Computed values

Q: What does LAK on r²SCAN geometries give for 3C-SiC (space group F-43m) doped with 1.8×10²¹ cm⁻³ In occupying 3.7% of the C sites (periodic dopants in the neutral charge state, lattice vectors of the r2SCAN-relaxed undoped host, spin-orbit effects omitted) (remark: not checked against measurements)?
A: The computed doping-induced band gap change between the host-like band edges is 0.203 eV.

Task: estimate the LAK on r²SCAN geometries result for InGaZnO4 (R3m) with Ce on 25% of the In sites (3.1×10²¹ cm⁻³) (crystal with Ga and Zn in separate layers, periodic array of neutral dopants, at the undoped r2SCAN lattice, no spin-orbit coupling) (remark: the same calculation in HSE06 missed its lab check; dopant states pin the Fermi level, so the carrier count is an estimate).
Answer: computed doping-induced band gap change between the host-like band edges 0.319 eV